According to r2SCAN, Ag₂PtBa₆ (P2₁/c) has a per-atom electron population of the occupied Ba(5p) states of 6.0, a normalized first moment of the occupied Ba 5p projected density of states about EF of -14.53 eV, a per-atom electron population of the occupied Pt(5d) states of 9.5, a normalized first moment of the occupied Pt 5d projected density of states about EF of -3.27 eV, a per-atom electron population of the occupied Ag(4d) states of 9.9 and a normalized first moment of the occupied Ag 4d projected density of states about EF of -4.88 eV.

According to r2SCAN, Cu₆LaCa₂ (P6/mmm) has a volume per atom of 20 Å^3/atom.

According to r2SCAN, RuNbSi (Ima2) has an absorption cross section per unit volume of a small sphere in water from 400 to 700 nm of 9.4 μm²/μm³ and an absorption cross section per unit volume of a small sphere in water from 700 to 1350 nm of 3.8 μm²/μm³.

According to r2SCAN, Rh₄CaGe₆ (I4̄2m) has a bare conduction-electron plasma energy Ep of 2.92 eV, a lowest principal unscreened plasma frequency of 1.43 eV, a lowest-energy plasmon of 17.82 eV, an opaque-surface solar absorptance α_sol of 52 %, a T_vis of a 10 nm film of 20 % and an energy width ΔE of the hyperbolic window of 0.00 eV.

According to r2SCAN, GaSr₅Si₂ (I4/mcm) has an electronic density of states at the Fermi level N(EF) of 0.43 per eV per atom.

At the r2SCAN level, AgPtSc₂ (Fm3̄m) shows an absorption cross section per unit volume of a small sphere in water from 400 to 700 nm of 26 μm²/μm³ and an absorption cross section per unit volume of a small sphere in water from 700 to 1350 nm of 8.5 μm²/μm³.

At the r²SCAN+rVV10 level, C16H13FN2O2 (P-1) shows a shortest H–N bond length of 1.02 Å, a shortest C–H bond length of 1.08 Å, a shortest C–N bond length of 1.16 Å, a shortest C–O bond length of 1.23 Å, a shortest C–C bond length of 1.35 Å and a shortest C–F bond length of 1.35 Å.

At the r2SCAN level, Pt₂Nd (Fd3̄m) shows an avg. Bader charge (Nd) of 1.59 e and an avg. Bader charge (Pt) of -0.80 e.

At the r²SCAN+rVV10 level, Na2PuGeSe4 (P2/m) shows a volume per atom of 25 Å^3/atom.

According to r2SCAN, In₃Au₂CuSc₃ (P6̄2m) has a per-atom electron population of the occupied In(5s) states of 1.2, a normalized first moment of the occupied In 5s projected density of states about EF of -6.21 eV, a per-atom electron population of the occupied In(5p) states of 2.6 and a normalized first moment of the occupied In 5p projected density of states about EF of -3.08 eV.

At the r²SCAN+rVV10 level, SnHg₃Te₂Cl₆ (C2/m) shows an E above hull of 0.0 meV atom⁻¹, an atomisation energy per atom of 2.37 eV atom⁻¹, a crystallographic density Dx of 5.62 g/cc and a formation enthalpy with spin-orbit coupling of -0.813 eV atom⁻¹.

According to r²SCAN+rVV10, Ag2SnTe3 (Cc) has a Bader volume averaged over Ag sites of 25.3 Å³, a Bader volume averaged over Sn sites of 26.8 Å³ and a Bader volume averaged over Te sites of 39.8 Å³.

At the r2SCAN level, CrVSi₄ (P2) shows a V 3d partial density of states at the Fermi level per eV per V atom of 0.65, a Cr 3d partial density of states at the Fermi level per eV per Cr atom of 0.71 and a Si 3p partial density of states at the Fermi level per eV per Si atom of 0.048.

At the r2SCAN level, LiCmO₂ (P2₁/c) shows an E above hull of 0.0 meV atom⁻¹, an atomisation energy per atom of 5.70 eV atom⁻¹, a crystallographic density Dx of 9.84 g/cc, a total moment μ_tot of 0.00 μB per formula unit and a formation enthalpy with spin-orbit coupling of -2.923 eV atom⁻¹.

According to r²SCAN+rVV10, elpasolite YNaCs₂Br₆ has a B/G ratio of 1.76, a longitudinal sound velocity vL of 3.01 km s⁻¹, a shear sound velocity of 1.71 km s⁻¹, a Debye sound velocity vD of 1.90 km s⁻¹, a T_Debye of 173 K and a theoretical minimum κL of 0.33 W/mK.

According to r2SCAN, Ti₄InCuSe₈ (R3m) has a per-atom electron population of the occupied Cu(3d) states of 9.7, a centre of gravity of the occupied Cu 3d states with respect to the top of the valence band of -2.32 eV, a per-atom electron population of the occupied In(5s) states of 1.0, a centre of gravity of the occupied In 5s states with respect to the top of the valence band of -6.83 eV, a per-atom electron population of the occupied In(5p) states of 1.5 and a per-atom electron population of the occupied Ti(3d) states of 2.7.

At the r2SCAN level, WBi₂O₆ (Cmc2₁) shows an effective electron mass in the c direction of 0.65 m_e and an electron effective mass along the b axis of 2.1 m_e.

According to r²SCAN+rVV10, TlLiGe₂Cl₆ (C2/c) has a shortest Ge–Cl bond length of 2.35 Å, a shortest Li–Cl bond length of 2.44 Å and a shortest Tl–Cl bond length of 3.20 Å.

According to r²SCAN shifted to the HSE06 gap + spin-orbit coupling, PbBa₃Te₄ (Pmmm) has a refractive index n along [100] at λ = 589 nm of 3.51, a refractive index along the b axis at 589 nm of 4.05 and a refractive index n in the crystallographic c direction at λ = 589 nm of 3.33.

According to r2SCAN, AgZn2Al6 (C2/c) has an imaginary part of the dielectric constant due to interband transitions at 3 eV of 7.1 and an imaginary part of the dielectric constant due to interband transitions at 5 eV of 1.6.

At the r2SCAN level, V2Ru3Pt (I41/amd) shows an imaginary part of the dielectric constant due to interband transitions at 3 eV of 29 and an imaginary part of the dielectric constant due to interband transitions at 5 eV of 7.5.

At the r²SCAN+U level, Mn3Cr2V(PO4)6 (P1) shows a Bader volume averaged over Mn sites of 8.4 Å³, a Bader volume averaged over Cr sites of 8.8 Å³, a Bader volume averaged over V sites of 6.9 Å³, a Bader volume averaged over P sites of 2.8 Å³ and a Bader volume averaged over O sites of 14.7 Å³.

According to HSE06, CsTl2BrF2 (P21/m) has a theoretical Eg of 4.0 eV.

At the r²SCAN+U level, MnGdO₃ (Pnma) shows a per-atom electron population of the occupied O(2p) states of 5.0 and a centre of gravity of the occupied O 2p states with respect to the top of the valence band of -3.73 eV.